Simulation summary

Calculations on the WP₄ (001) surface (C2/c) (5.4 Å film) with r²SCAN+SOC yield a WF of 5.20 eV.